harmonic transition-state theory on optB88-vdW//rev-vdW-DF2 run on the reaction Al(CH3)3Cl* → Al(CH3)3* + Cl* on Mo(111) (remark: the same calculation in rev-vdW-DF2 missed its lab check on barriers; no saddle, as the path falls straight to the products) finished: log10 of the forward rate constant in s⁻¹ at 200 °C = 10.5, log10 of the forward rate constant in s⁻¹ at 300 °C = 10.8, log10 of the forward rate constant in s⁻¹ at 400 °C = 11.0, log10 of the reverse rate constant in s⁻¹ at 300 °C, per site at unit coverages = -1.7
harmonic transition-state theory on RPBE//rev-vdW-DF2 run on *BOH → *OH + *B over Ru(0001) finished: log10 of the forward rate constant in s⁻¹ at 200 °C = -10.2, log10 of the forward rate constant in s⁻¹ at 300 °C = -6.4, log10 of the forward rate constant in s⁻¹ at 400 °C = -3.7, log10 of the reverse rate constant in s⁻¹ at 300 °C, per site at unit coverages = 6.2